Q: What does ωB97M-V//r2SCAN+rVV10 give for the reaction O-Fe(iPr-amd)* + H2O → O-Fe(OH)* + HiPr-amd (co-reactant's ligand exchange; following O-H* + Fe(iPr-amd)2 → O-Fe(iPr-amd)* + HiPr-amd; the grafted Fe is bonded to one O and one OH of the surface; iPr-amd = N,N'-diisopropylacetamidinato) on SiO2(101) surface (α-cristobalite) bearing 4.9 OH/nm² as single silanols (1.63 nm² surface cell) (remark: r2SCAN+rVV10 missed its lab check on barriers; a higher saddle may lie on the way; a lower path may exist)?
A: The activation barrier (from the adsorbed state) is 0.60 eV, the transition-state energy (relative to the separated reactants) is -0.09 eV, the reverse barrier (from the adsorbed products) is 0.87 eV and the overall barrier (largest rise from any state to a later one, desorption included) is 1.77 eV.